Simulation summary

compound	space group	system	functional	density of electronic states g(E) within roughly 0.4 eV on either side of the Fermi level [states/eV per atom]
ordered Ba0.5Sr0.5Ge	Pmc21, orthorhombic	La incorporated on the Ba sublattice (LaBa), substituted fraction x = 1/8	vdW-DF2	0.495